Simulation summary

When a wurtzite AlN (0001) film sandwiched between short-circuited SrO-terminated SrIrO₃(001) electrodes (abrupt single-domain model, 8 cation planes across the film, cubic perovskite SrIrO₃ lattice-matched to the film by strain) is calculated with RPBE on r²SCAN+rVV10 geometries (remark: the same calculation in HSE06 missed its lab check; an electrode reconstructed; carriers spilled into the film in r2SCAN+rVV10, so barriers and fields reflect a pinned band edge, not the interface), the electron SBH at the interface on the tail side of the polarization vector is 4.45 eV, the electron barrier height for polarization directed toward the interface is 1.62 eV, the hole barrier height for polarization directed away from the interface is -0.21 eV and the hole barrier height for polarization directed toward the interface is 2.62 eV.
When a zero-bias MIM junction of FE Hf₀.₅Zr₀.₅O₂(001) (Pca2_1) with Mo(110) on both sides (8 cation planes thick, ordered alloy, bcc Mo strained to fit the film, abrupt single-domain model, polarization counted from cubic fluorite, with 1/2 O added and 1/2 H added for each outermost cation at its top interface, polarized away from the top interface) is calculated with RPBE on r²SCAN+rVV10 geometries (remark: the same calculation in HSE06 missed its lab check), the electron SBH at the interface on the tail side of the polarization vector is 1.62 eV, the electron barrier height for polarization directed toward the interface is 1.25 eV, the hole barrier height for polarization directed away from the interface is 2.52 eV and the hole barrier height for polarization directed toward the interface is 2.89 eV.
We ran TASK on r²SCAN+rVV10 geometries on a short-circuited capacitor of tetragonal P4mm BaTiO₃(001) with Ru-terminated RuAl(001) electrodes (BaO-terminated film of 17 cation planes, RuAl electrodes (CsCl structure) coherently strained to the film, sharp interfaces, monodomain) (remark: the same calculation in HSE06 missed its lab check; the electrode is strained by up to 5.9%; carriers spilled into the film in r2SCAN+rVV10, so barriers and fields reflect a pinned band edge, not the interface) and found that its electron SBH at the interface on the tail side of the polarization vector is 0.06 eV, its electron barrier height for polarization directed toward the interface is -0.17 eV, its hole barrier height for polarization directed away from the interface is 2.56 eV and its hole barrier height for polarization directed toward the interface is 2.78 eV.
We ran r²SCAN+rVV10 on a short-circuited capacitor of tetragonal P4mm BaTiO₃(001) with Ni-terminated NiAl(001) electrodes (BaO-terminated film of 17 cation planes, NiAl electrodes (CsCl structure) coherently strained to the film, sharp interfaces, monodomain) (remark: the same calculation in HSE06 missed its lab check) and found that its electron SBH at the interface on the tail side of the polarization vector is 0.67 eV, its electron barrier height for polarization directed toward the interface is 0.44 eV, its hole barrier height for polarization directed away from the interface is 1.55 eV and its hole barrier height for polarization directed toward the interface is 1.78 eV.